Computed values

Calculations on Cd4Zn6Se3STe6 (No. 8) with HSE (remark: doubtful: it includes the strain energy of another functional's geometry) yield a ΔH_mix relative to Cd2Zn3S2Te3 (R3m) and Cd2Zn3Se2Te3 (R3m) of 5.168 meV per atom. With GGA-PBEsol, we obtain for Cd2Zn3SeSTe3 (No. 8) a ΔH_mix relative to Cd2Zn3S2Te3 (R3m) and Cd2Zn3Se2Te3 (R3m) of -0.296 meV per atom.